{"compound": "BaPdSi3", "space_group": "Fmm2", "method": "HSE06", "calculated VBM–CBM gap [eV]": 0.00}
{"compound": "ZrGe2O6", "space_group": "P-31m", "method": "LDA", "calculated VBM–CBM gap [eV]": 3.54}
{"compound": "RuNi", "space_group": "P4/nmm", "method": "HSEsol", "calculated VBM–CBM gap [eV]": 0.00}
{"compound": "Ir4P4Te3S", "space_group": "R3", "system": "+3% biaxial strain in the (0001) plane", "method": "PBEsol", "calculated VBM–CBM gap [eV]": 0.73}
{"compound": "V₄SiS₈", "space_group": "F4̄3m", "system": "lattice parameters set to V₄SiSe₈ values", "method": "rMS-RPBEl", "calculated VBM–CBM gap [eV]": 0.00}
{"compound": "Y₂NiZnSi₂", "space_group": "Pmm2", "system": "10 GPa", "method": "HSE06", "calculated VBM–CBM gap [eV]": 0.00}
{"compound": "Ag₂TaAsO₆", "space_group": "P1̄", "method": "HSE12s", "calculated VBM–CBM gap [eV]": 3.53}
{"compound": "WZrS₂Se₂", "space_group": "P3m1", "method": "optB88-vdW", "calculated VBM–CBM gap [eV]": 0.00}
{"compound": "Ca₃MgCu₂", "space_group": "P4/mmm", "system": "+1% isotropic strain within the (100) plane", "method": "HSE06", "calculated VBM–CBM gap [eV]": 0.00}
{"compound": "SbP3", "space_group": "R3", "method": "GW (G0W0@PBEsol)", "calculated VBM–CBM gap [eV]": 1.17}
{"compound": "RbKP2F8", "space_group": "C2", "system": "on the lattice of RbKAs2F8", "method": "r2SCAN", "remark": "doubtful: two programs disagree under PBEsol", "calculated VBM–CBM gap [eV]": 5.11}
{"compound": "BaCaZnTe₃", "space_group": "Cmcm", "method": "HSE06", "calculated VBM–CBM gap [eV]": 2.11}
{"compound": "AgBSe2", "space_group": "Cc", "system": "at 4 GPa", "method": "PBEsol", "calculated VBM–CBM gap [eV]": 0.67}
{"compound": "CaTeO4", "space_group": "P2/c", "method": "HSE06", "calculated VBM–CBM gap [eV]": 3.99}
{"compound": "LaPd2As2", "space_group": "I4/mmm", "method": "AM05", "calculated VBM–CBM gap [eV]": 0.00, "expt.": "band gap = 0 eV (ThCr2Si2 type, collapsed tetragonal, a metal, no gap)"}
{"compound": "Nb₃Pd₂", "space_group": "I4/mmm", "system": "-1.5% isotropic strain within the (001) plane", "method": "r2SCAN", "calculated VBM–CBM gap [eV]": 0.00}
{"compound": "HgSbP", "space_group": "R3m", "system": "lattice parameters set to HgAsP values", "method": "r2SCAN", "calculated VBM–CBM gap [eV]": 0.28}
{"compound": "Cs₂ZnO₂", "space_group": "Ibam", "method": "HSE06", "calculated VBM–CBM gap [eV]": 3.41}
{"compound": "rhombohedral MoS₂", "system": "-1.5% uniaxial deformation along [112̄0]", "method": "r²SCAN+D3(BJ)", "calculated VBM–CBM gap [eV]": 1.03}
{"compound": "Mg₄SbPN₆", "space_group": "Cm", "method": "HSE06", "calculated VBM–CBM gap [eV]": 3.51}
{"compound": "PoTeCl₂", "space_group": "C2/m", "method": "optPBE-vdW", "calculated VBM–CBM gap [eV]": 0.53}
{"compound": "Pb₂CdSnSe₄", "space_group": "R3m", "method": "SCAN+rVV10", "calculated VBM–CBM gap [eV]": 0.47}
{"compound": "MgZn₃STe₃", "space_group": "Amm2", "method": "HSE06", "calculated VBM–CBM gap [eV]": 1.41}
{"compound": "rock-salt CaO", "space_group": "Fm-3m", "method": "DD-RSH-CAM", "calculated VBM–CBM gap [eV]": 7.17, "expt.": "band gap = 7.0 eV (NaCl type, approximate value)"}